Simulation summary

Task: estimate the r2SCAN+rVV10 result for a Cl atom (in AlClHO; bonded to Al) of the adsorbed product of the step O-AlCl2* + H2O → O-AlCl(OH)* + HCl (earlier: AlCl3 monomer binds at O-H and loses Cl as HCl) on α-cristobalite SiO$_{2}$(101) surface with 4.9 single silanol groups per nm² (at a coverage of 0.61/nm²) (remark: the product may have lower forms).
Answer: bond length d(Cl-Al) 2.12 angstrom and Δz above the uppermost heavy atom of the adsorbate-free surface 2.2 angstrom

Task: estimate the r2SCAN result for a near-interfacial dangling bond on a C atom that replaces a top-layer Si and bonds to three other C atoms in SiO$_{2}$-covered polar-face 4H-SiC (model 4) (0.9 Å into the 4H-SiC from interface 1, the Si face, (0001), of 4H-SiC against SiO2, total charge 0, reaction: C-H + HF → C-F + H2) (remark: one path at one site in one model; an end point may not be fully relaxed; not checked against measurements).
Answer: initial-state energy relative to the isolated neutral passivated site and gas-phase HF 0.07 eV, ΔE of the final state (reference: passivated site alone at q = 0 and free HF) 1.05 eV and reaction energy at infinite separation of reactants and products 0.86 eV

Q: What does RPBE//rev-vdW-DF2 give for the surface dissociation step SiClCH₃* + * → SiCH₃* + Cl* on Ni/Si-terminated NiSi(111) (remark: not checked against measurements)?
A: The energy change of the surface reaction, each species adsorbed on its own is -0.78 eV.

Q: What does ωB97M-V//ωB97X-D3(BJ) give for gaseous YCl2Br (name: bromodichloroyttrium) (remark: not checked against measurements)?
A: The vertical IE is 10.89 eV, the adiabatic ionization energy (AIE) is 10.17 eV, the vertical electron affinity is 1.37 eV, the EA_ad is 1.51 eV and the VDE (anion) is 1.65 eV.

Task: estimate the harmonic transition-state theory on optB88-vdW//rev-vdW-DF2 result for SiHF* → SiF* + H* on Mo(321) (remark: the same calculation in rev-vdW-DF2 missed its lab check on barriers).
Answer: log10 k$_{f}$(200 °C) in s⁻¹ 12.9, log10 k$_{f}$(300 °C) in s⁻¹ 13.0, log10 k$_{f}$(400 °C) in s⁻¹ 13.0 and log₁₀(k_−1/s⁻¹), reverse step, per site with θ = 1 for each reacting adsorbate, T = 300 °C 8.4

Task: estimate the ωB97M-V//ωB97X-D3(BJ) result for the gas-phase dissociative electron attachment e⁻ + Sb(OMe)3 → Sb(OMe)2 + OCH3⁻ (remark: not checked against measurements).
Answer: thermochemical threshold E$_{th}$(0 K) 1.72 eV

Task: estimate the RPBE at r2SCAN's lattice result for the Hf–O complex (Hf$_{Zr}$–O$_{i}$) in monoclinic zirconia (charge +2, C1 symmetry, local vibrational mode: the only one) (remark: its lab check passed, but had no case like this; may lie within the host's longitudinal optical band).
Answer: harmonic frequency ω 790 cm⁻¹

Q: What does ωB97M-V//ωB97X-D3(BJ) give for the gas-phase protolysis Pt(CH3)2(cod) + HCOOH → Pt(HCOO)(CH3)(cod) + CH4 (cod: 1,5-cyclooctadiene) (remark: this method missed its lab check on transition metals' reaction enthalpies)?
A: The enthalpy change of the reaction at 298 K is -67.1 kJ/mol, the ΔG of reaction at 100 °C and 1 bar is -56.2 kJ/mol, the ΔG of reaction at 200 °C and 1 bar is -52.6 kJ/mol, the ΔG of reaction at 300 °C and 1 bar is -48.9 kJ/mol and the ΔG of reaction at 400 °C and 1 bar is -45.1 kJ/mol.

Q: What does HSE06 give for an O vacancy near the interface of SiO$_{2}$ on Si$_{0.75}$Ge$_{0.25}$(001) strained to Si (0.9 Å into the Si0.75Ge0.25 from interface 1, total charge +1, reaction: Si-H-Si → Si-Si + H on a nearby anion) (remark: one path at one site in one model; not checked against measurements)?
A: The E$_{TS}$ − E$_{IS}$ is 1.76 eV, the activation energy for the reverse reaction, E$_{a}$,r is 1.02 eV and the reaction energy ΔE$_{r}$ (E$_{FS}$ − E$_{IS}$) is 0.74 eV.

Q: What does PBEsol (partly with r2SCAN force constants) + T-matrix and Boltzmann transport give for Sc substituting for C (Sc$_{C}$) in zinc-blende silicon carbide (charge state +3, off-site Sc (interstitial–vacancy-like), free-carrier scattering neglected, defect concentration 1×10²⁰ cm⁻³) (remark: the same calculation in r2SCAN missed its lab check on dopants that give free carriers; the defect's scattering is probably a little low; from a small supercell, whose images affect the defect strongly)?
A: The relative decrease in lattice thermal conductivity κ$_{L}$ at 300 K is 70 % and the additional thermal resistivity at 300 K is 4.8 m K/kW.

Q: What does r2SCAN+rVV10 give for a C atom (in C5H5Ru; bonded to H, 2 C and Ru; one of 5 alike) of the adsorbed product of the step RuCp2 → Ru(C5H5)* + C5H5* on bare (0001)-oriented ruthenium surface (at a coverage of 0.99/nm²) (remark: the product may have lower forms)?
A: The bond length d(C-H) is 1.08 angstrom, the shortest C–C bond length is 1.42 angstrom, the longest C–C bond length is 1.43 angstrom, the bond length d(C-Ru) is 2.27 angstrom and the Δz above the uppermost heavy atom of the adsorbate-free surface is 3.7 angstrom.

Task: estimate the PBE0-D3(BJ)//ωB97X-D3(BJ) result for gaseous InMeF (name: fluoro(methyl)indium) (remark: not checked against measurements).
Answer: vertical IE 8.21 eV, adiabatic ionization energy (AIE) 7.18 eV, vertical electron affinity 1.49 eV, EA_ad 1.81 eV and VDE (anion) 1.97 eV

Q: What does PBE0-D3(BJ)//ωB97X-D3(BJ) give for the gas-phase dissociative ionization e⁻ + SiCl2I2 → SiCl2I + I⁺ + 2 e⁻ (remark: not checked against measurements)?
A: The thermochemical threshold E$_{th}$(0 K) is 13.31 eV.

Q: What does r2SCAN+rVV10 give for the reaction N-H* + Hf(MeCp)2Me2 → N-Hf(MeCp)Me2* + MeCpH (Hf(MeCp)2Me2 = dimethylbis(methylcyclopentadienyl)hafnium) on AlN(0001) surface terminated by NH$_{2}$ on three quarters of the top Al and by NH$_{3}$ on the remaining quarter (in-plane cell area 1.00 nm²) (remark: not checked against measurements; the polar slab has an unscreened field)?
A: The reaction energy to the adsorbed products, relative to the separated reactants is -0.36 eV, the ΔE$_{r}$ for non-interacting reactants going to non-interacting products is 0.14 eV and the E$_{des}$ of the gaseous product is 0.50 eV.

Q: What does RPBE on rescaled r2SCAN geometries give for one fluorine atom introduced into the amorphous TiN structure (in one cell, at the highest saddle of the easiest endless path, with nearby atoms Ti 2.03, Ti 2.03, Ti 2.09, N 2.23 Å away, without zero-point energy) (remark: not checked against measurements; for H in metallic glasses such barriers are mostly above the measured ones; a learned potential made the glass)?
A: The permeation activation energy E$_{P}$ per atom with respect to F$_{2}$ gas is -1.31 eV and the activation energy for diffusion is 2.11 eV.

Q: What does r2SCAN give for an O atom (neighbours Ga at 1.79 Å (which has 4 O), Ga at 1.86 Å (3 O), Ga at 1.89 Å (4 O); 2.98 Å from the defect) at an O vacancy (charge +1; the missing O was bonded to 3 Ga; nearest metals Ga at 1.8 Å, Ga at 2.1 Å, Ga at 3.0 Å, Ga at 3.2 Å and Ga at 3.3 Å) in amorphous Ga2O3 (remark: a learned potential made the glass; this form is never the stable one in HSE06)?
A: The N$_{s}$↑ − N$_{s}$↓ in the atom's PAW sphere is 0.005 electrons and the on-site p spin magnetisation within the PAW radius is 0.037 electrons.

Q: What does PBEsol give for cation-deficient wurtzite Al$_{0.75}$Sc$_{0.25}$N with 2.08% of cation sites vacant to compensate Hf on 6.25% of cation sites (single-domain (0001) epitaxial film, +1% biaxial strain, alloy modeled by one Al$_{32}$Sc$_{12}$Hf$_{3}$N$_{48}$ SQS) (remark: not checked against measurements)?
A: The piezoelectric coefficient e$_{33}$ is 3.28 C/m², the piezoelectric coefficient e$_{31}$ is -0.71 C/m², the piezoelectric coefficient e$_{15}$ is -0.16 C/m² and the effective piezoelectric stress coefficient e$_{31}$,f of a clamped film is -3.16 C/m².

Q: What does optB88-vdW//r2SCAN+rVV10 give for the reaction Ru(tmm)(CO)3 → Ru(tmm)(CO)2* + CO* (Ru(tmm)(CO)3 = tricarbonyl(trimethylenemethane)ruthenium) at a full inhibitor layer of CF3COOH (bound by CF3COOH → C2O2F3* + ½ H2; 5.6 per nm²), less one molecule per cell, on clean TiN(100) surface (in-plane cell area 1.78 nm²) (remark: not checked against measurements)?
A: The reaction energy to the adsorbed products, relative to the separated reactants is 0.33 eV.

Q: What does ωB97M-V//r2SCAN+rVV10 give for the reaction O-H* + Hf(NMe2)4 → O-Hf(NMe2)3* + HNMe2 (Hf(NMe2)4 = tetrakis(dimethylamido)hafnium) at a full inhibitor layer of benzenethiol (bound by PhSH + OH* → C6H5S* + H2O; 4.2 per nm²), less one molecule per cell, on amorphous HfO$_{2}$ surface with an OH density of 6.7 nm⁻² (in-plane cell area 1.19 nm²) (remark: not checked against measurements; a surface atom is drawn up, over an unknown barrier; from a constrained structure, not a true saddle; one patch of a glass that a learned potential made)?
A: The saddle-point energy relative to the isolated reactants is 0.57 eV, the transition-state energy relative to the adsorbed state is 1.64 eV and the ΔE$_{TS}$, inhibited minus uninhibited surface, each at its best site is 2.70 eV.

Task: estimate the ωB97M-V result for the gas-phase reaction MoHI3 → MoI2 + HI (remark: spin-contaminated).
Answer: imaginary frequency of the transition state (absolute value) 582 cm⁻¹, d$_{TS}$(Mo-H), breaking bond 2.528 angstrom, d$_{TS}$(Mo-I), breaking bond 2.762 angstrom and I···H separation in the TS structure for the nascent bond 1.643 angstrom

Task: estimate the r2SCAN result for a Zn atom (bonded to 4 O; 2.35 Å from the defect) at interstitial H (charge -1; as a hydroxyl; nearest metals Zn at 2.4 Å, Zn at 2.4 Å, Zn at 2.6 Å, Zn at 2.7 Å and In at 2.7 Å) in a-In–Ga–Zn–O with cation ratio In:Ga:Zn = 1:3:6 (remark: not checked against measurements; a learned potential made the glass; it may ionize in a larger cell; metals trap two of the electrons, and in HSE06 such forms are almost never as stable as charge +1; without the cell's charged background, about 0.2 eV higher per unit of positive charge; with the core hole its sign may differ).
Answer: Zn 1s XPS binding energy shift (initial-state approximation) referenced to the mean of all Zn sites in the defect-free film -0.34 eV and initial-state Zn 1s core-level binding energy shift relative to the same atom in the defect-free structure 0.03 eV

Task: estimate the B2GP-PLYP-D3(BJ)//ωB97X-D3(BJ) result for the gas-phase electron-impact dissociative ionization WH + e⁻ → W⁺ + H + 2e⁻ (remark: not checked against measurements; includes a large, rough spin-orbit shift).
Answer: thermochemical threshold E$_{th}$(0 K) 10.38 eV

Task: estimate the ωB97M-V//r2SCAN+rVV10 result for the reaction Zn(acac)* + Cl* + Hacac(g) → Zn(acac)2* + HCl(g) at a top Zn atom (originally bonded to 4 Cl) on δ-phase ZnCl$_{2}$(100) (1.82 nm² slab cell) (remark: not checked against measurements).
Answer: energy of reaction for ligand uptake 0.49 eV

Task: estimate the r2SCAN+rVV10 result for the band of the scissor of GeH2 bonded to two Ge (2 modes per cell) at the reacting site before the step H* + H* → H2(g) (with both atoms from the first of two neighbouring top atoms that aren't dimerised (GeH-H and GeH-H); each site atom also has an outer H) on hydrogen-terminated Ge(001) 2×1 surface (2.6 nm² per periodic cell).
Answer: mean harmonic wavenumber weighted by IR intensity 842 cm⁻¹ and harmonic frequency with H replaced by D 599 cm⁻¹

Task: estimate the ωB97M-V//ωB97X-D3(BJ) result for gaseous CrO2F2 (name: difluorodioxochromium).
Answer: change in anion energy upon geometry optimization from the neutral structure -0.61 eV

Q: What does ωB97M-V//ωB97X-D3(BJ) give for gaseous Zr(NEtMe)3⁺ (rearranged, cation of: tris(ethylmethylamido)zirconium)?
A: The ground state multiplicity M is 1.

Q: What does r2SCAN+rVV10 give for a ferroelectric Pca2_1 Hf$_{0.5}$Zr$_{0.5}$O$_{2}$(001) film sandwiched between N-terminated NbN(111) electrodes under short-circuit conditions (single-domain ordered-alloy slab with 8 cation planes, rock-salt-structured NbN strained to match it, abrupt contacts, P = 0 for cubic fluorite) (remark: not checked against measurements; an electrode reconstructed)?
A: The out-of-plane polarization change ΔP$_{z}$ from cubic fluorite to the film-center structure at zero field is 71.1 μC/cm2, the electric displacement field at the center of the film is 74.9 μC/cm2 and the ε$_{zz}$ at the film center (relative to bulk at the same in-plane lattice) is -0.9 %.

Task: estimate the HISS result for defect complex of an oxygen vacancy and an added hydrogen atom near the a-HfO$_{2}$/a-In$_{3}$GaZn$_{2}$O$_{8}$ heterointerface (at a depth of 0.0 Å in amorphous HfO$_{2}$ from interface 2) (remark: one site in one model; includes a wider rearrangement of the stack; a lower structure may be missing; the passivant doesn't stay bonded at the defect; not checked against measurements).
Answer: H binding energy with E$_{F}$ at the valence band edge of a-In$_{3}$GaZn$_{2}$O$_{8}$ (free-atom reference, positive = bound) 5.89 eV, energy released on binding a free H atom, with the Fermi level at mid-gap of amorphous In$_{3}$GaZn$_{2}$O$_{8}$ 4.30 eV and H binding energy with E$_{F}$ at the conduction band edge of a-In$_{3}$GaZn$_{2}$O$_{8}$ (free-atom reference, positive = bound) 2.70 eV

Q: What does r2SCAN+rVV10 give for a 2-atom Ta cluster on bare TiC(100) (lowest flat-lying form)?
A: The shortest intracluster Ta–Ta distance is 2.87 angstrom, the shortest adsorbate–C(surface) distance is 2.03 angstrom, the net Bader charge of the cluster is 1.74 e, the m$_{s}$ of the cluster (Hirshfeld, net) is 0.6 Bohr magnetons and the adhesion energy relative to the free cluster frozen in its supported geometry (positive = bound) is 9.65 eV.

Task: estimate the r2SCAN+rVV10 result for HfCl4 adsorbed on Si(111), with one H on each top Si atom (coverage 0.87 per nm², intact).
Answer: net Bader charge of the adsorbate -0.03 e and vacuum energy level shift on adsorption 0.29 eV

Task: estimate the DD-r2SCAN result for S substituting for O (S$_{O}$) in α-alumina (spin-polarized, total moment 1 μB at charge state +1 and 0 μB at charge state 0) (remark: one charge is never the lowest (negative U); such values missed their lab check).
Answer: ΔE$_{rel}$ at q = +1, initial geometry q = 0 1.24 eV, S$_{HR}$ in charge state +1, from the geometry of charge state 0 17, 1D effective phonon energy ħΩ, charge +1, +1/0 CCD 62 meV, ΔE$_{rel}$ at q = 0, initial geometry q = +1 1.33 eV, S$_{HR}$ in charge state 0, from the geometry of charge state +1 18 and 1D effective phonon energy ħΩ, charge 0, +1/0 CCD 67 meV

Q: What does rev-vdW-DF2 give for coplanar Mo_Se–V_Se defect pair in 2D 2H-MoSe$_{2}$ (free-standing monolayer) (remark: such values missed their lab check)?
A: The (+/0) donor level above the valence band is 0.14 eV, the (+/0) donor level below the conduction band is 1.35 eV, the position of the +1/0 defect transition level relative to E$_{vac}$ is -5.39 eV, the (0/−) acceptor level above the valence band is 1.24 eV, the (0/−) acceptor level below the conduction band is 0.25 eV and the position of the 0/-1 defect transition level relative to E$_{vac}$ is -4.29 eV.